First-principles data

| Crystal | System | Method | Remark | Result |
|---|---|---|---|---|
| aqueous oxidation of the Si-Sb bond of SiH2(OH)-SbH2 (a cluster model of antimony-doped silicon) by H2SO5 | microsolvated by 3 additional waters, 1 M etchant with its components preassociated, oxidation in a single step | PBE0-D3(BJ)/SMD//B3LYP-D4 | this method missed its lab check; a lower path may exist | Gibbs free energy of activation ΔG‡ at 25 °C for the greatest climb from the reactants or any previously reached minimum 61.9 kJ/mol; log10 k (Eyring, per bond, k in s⁻¹, 25 °C, 1 M preassociated etchant) 1.9 |
| wet-etch step in which water, helped by HF, breaks the Si-O bond of Si(OH)3-OH in aqueous solution | with 3 extra explicit water molecules and 1 M etchant, via an associative route other than the lowest route identified | LC-ωPBE-D3(BJ)/SMD//B3LYP-D4 | this method missed its lab check | Gibbs free energy of activation ΔG‡ at 25 °C for the greatest climb from the reactants or any previously reached minimum 85.6 kJ/mol |